Simulation summary

DFT-r2SCAN predicts that an O atom (bonded to 1 In and 2 Ga; 3.60 Å from the defect) at interstitial H (charge +1; as a hydroxyl; nearest metals Ga at 2.4 Å, Ga at 2.5 Å, Ga at 2.6 Å, Ga at 2.6 Å and In at 2.7 Å) in amorphous InGaZnO_x (In/Ga/Zn molar ratio 1/4/1) (remark: not checked against measurements; a learned potential made the glass; without the cell's charged background, about 0.2 eV higher per unit of positive charge; with the core hole its sign may differ) has an initial-state O 1s binding-energy shift (relative to its element's mean in the defect-free film) of -0.39 eV and an initial-state O 1s binding-energy shift (relative to the same atom without the defect) of 0.09 eV.
PBE0-D3(BJ) gives gaseous WO2(NEtMe)2 a W-O distance (centre to ligand) of 1.714 Å, a W-N distance (centre to ligand) of 1.934 Å, an intrinsic atomic orbital charge on the central W of 1.77 e and a Bader charge on the central W of 2.78 e.
TASK gives interstitial H near the interface of amorphous ZrO2 on amorphous Al2O3 (2.7 Å into the amorphous Al2O3 from interface 1, bonded to 1 O at charge +1, bonded to 1 Al at charge -1) (remark: one site in one model; shallow levels aren't counted) a stable charge with the Fermi level at the VBM of amorphous ZrO2 of 1 e and a stable charge with the Fermi level at the CBM of amorphous ZrO2 of -1 e.
ωB97X-D3(BJ) gives gaseous AsOF3⁻ (doublet, anion of: trifluorooxoarsenic) a largest F-As-O angle of 108 degrees.